DFT-r2SCAN run on interstitially dissolved O at the 61.9° Σ17 asymmetric boundary between (1 -5 5) and (-7 -1 1) grain faces in bcc Mo, site ranked 32 of 60 by stability with a machine-learned interatomic potential (1 = most stable), 0.71 solute atoms/nm² (remark: not checked against measurements) finished: segregation energy, E_seg = E(segregated) − E(most stable site in bulk Mo) = -1.19 eV